Simulation summary

Formula  System  Theory  Remark  Result
bare Mo(110)  Si atom (in SiH; bonded to H, and to 4 Mo of the surface) of reacted SiH2 (split into SiH (on Mo) and H (on Mo)), coverage 0.89 per nm²  r²SCAN+rVV10  other products may be lower  d(Si–H) 1.49 Å; shortest Si(adsorbate)–Mo(surface) bond length 2.43 Å; longest Si–Mo bond length to the surface 2.92 Å; z − z(top heavy atom of the adsorbate-free surface) 1.8 Å
unpassivated silicon (100) in the p(2×2) tilted-dimer structure  surface Si atom (bonded to H and 3 Si; 0.5 Å below the adsorbate-free surface's top heavy atom) beside intact adsorbed SiHMe3, surface concentration Γ = 0.85 nm⁻²  r²SCAN+rVV10  -  d(Si–H) 1.69 Å; shortest Si–Si bond length 2.35 Å; longest Si–Si bond length 2.41 Å
H:Si0.5Ge0.5(100)-(2×1) with both atoms of every dimer singly H-terminated  surface Si atom (bonded to H, Ge and Si, and to C of the adsorbate; 0.1 Å below the adsorbate-free surface's top heavy atom) beside reacted InMe3 (split into CH3In (on Ge) and 2 × CH3 (on Si)), surface concentration Γ = 0.82 nm⁻²  r²SCAN+rVV10  one random arrangement of the alloy; other products may be lower  d(Si–H) 1.49 Å; d(Si–Ge) 2.36 Å; d(Si–Si) 2.36 Å; r(Si_surf–C_ads) 1.90 Å
pristine (-111) facet of m-ZrO2  Si atom (in H2ISi; bonded to 2 H and I, and to O of the surface) of reacted SiH2I2 (split into H2ISi (on O and Zr) and I (on Zr)), surface concentration Γ = 0.75 nm⁻²  r²SCAN+rVV10  other products may be lower  d(Si–H) 1.48 Å; d(Si–I) 2.51 Å; interatomic distance of the Si-O bond (adsorbate to substrate) 1.62 Å; z − z(top heavy atom of the adsorbate-free surface) 1.7 Å
dried non-crystalline SiO2 with strained, surface-exposed Si and free OH at an areal density of 1.4 nm⁻²  Si atom (in HI2Si; bonded to H and 2 I, and to O of the surface) of reacted SiH2I2 (split into HI2Si (on O) and H (on Si)), surface concentration Γ = 0.69 nm⁻²  r²SCAN+rVV10  one small patch, and a learned potential made the glass; the surface is metastable, as it has a lower form; other products may be lower  d(Si–H) 1.47 Å; shortest Si–I bond length 2.42 Å; maximum Si–I bond length 2.45 Å; interatomic distance of the Si-O bond (adsorbate to substrate) 1.63 Å; z − z(top heavy atom of the adsorbate-free surface) 0.6 Å
NH2/NH-terminated a-Si3N4 (4.3 NH2 nm⁻², 4.3 NH nm⁻²)  Si atom (bonded to H and 3 Cl, and to N of the surface) of intact adsorbed SiHCl3, surface concentration Γ = 0.86 nm⁻²  r²SCAN+rVV10  one small patch, and a learned potential made the glass; the surface is metastable, as it has a lower form  d(Si–H) 1.46 Å; shortest Si–Cl bond length 2.08 Å; maximum Si–Cl bond length 2.21 Å; interatomic distance of the Si-N bond (adsorbate to substrate) 2.06 Å; z − z(top heavy atom of the adsorbate-free surface) 0.1 Å
(2×2)-O_fcc/Ir(111) at θ_O = 0.25  Si atom (bonded to 2 H, and to O and Ir of the surface) of intact adsorbed SiH2, surface concentration Γ = 0.98 nm⁻²  r²SCAN+rVV10  at best metastable, as a reacted form is lower; a bond of the surface opens  d(Si–H) 1.49 Å; interatomic distance of the Si-O bond (adsorbate to substrate) 1.70 Å; interatomic distance of the Si-Ir bond (adsorbate to substrate) 2.35 Å; z − z(top heavy atom of the adsorbate-free surface) 1.0 Å
clean Cu(111) surface  Si atom (in H2ISi; bonded to 2 H and I, and to 3 Cu of the surface) of reacted SiH2I2 (split into H2ISi (on Cu) and I (on Cu)), surface concentration Γ = 1.14 nm⁻²  r²SCAN+rVV10  other products may be lower  d(Si–H) 1.49 Å; d(Si–I) 2.79 Å; shortest Si(adsorbate)–Cu(surface) bond length 2.37 Å; longest Si–Cu bond length to the surface 2.52 Å; z − z(top heavy atom of the adsorbate-free surface) 2.0 Å